r2SCAN meta-GGA run on ZrCo4P2 [P4_2/mnm] finished: formation energy = -0.69 eV per atom
r2SCAN+rVV10 run on NbW2Se2S4 [R3m] finished: field gradient Vzz (Nb) = -7.57 ×10²¹ V/m², field gradient's asymmetry (Nb) = 0.10, quadrupole coupling size (Nb) = 58.6 MHz, highest NQR line (Nb) = 9.75 MHz
r2SCAN meta-GGA run on Sc2Ir3Al [Cmmm] finished: volume = 15.5 Å³ per atom
r2SCAN+U run on TiTa3O6 [R-3] finished: elastic constant (C15) = -18.5 GPa
r2SCAN+rVV10 run on La4As2PSe [P2/m] (remark: metallic, and in good metals electrons carry most of the heat) finished: bulk over shear modulus = 1.68, longitudinal sound speed = 4.78 km/s, transverse sound speed = 2.75 km/s, mean sound speed = 3.06 km/s, Debye temperature = 297 K, minimum lattice thermal conductivity = 0.61 W/(m K)
r2SCAN meta-GGA run on SrLa2Rh4As4 [Pmmm] finished: shear modulus = 47.4 GPa, Young's modulus = 123 GPa, Poisson ratio = 0.30, density = 7.93 g/cm³, hydrostatic bulk modulus = 101 GPa, universal anisotropy index = 0.21
r2SCAN meta-GGA run on MnAmOTe2 [C2/m] finished: states at Fermi level with spin-orbit coupling = 0.93 per eV per atom
r2SCAN+rVV10 run on CsYI4 [C2/c] finished: volume = 57.0 Å³ per atom